First-principles data

Formula; System; Theory; Remark; Transition level above valence band of 4H-SiC (+2/+1) [eV]
O vacancy near the interface of SiO₂ on the polar faces of 4H-SiC; 0.9 Å into a-SiO₂ from interface 1, SiO₂/4H-SiC(0001) (Si face); r²SCAN; "one site in one model; a metastable level in HSE06; the same calculation in HSE06 missed its lab check"; 0.31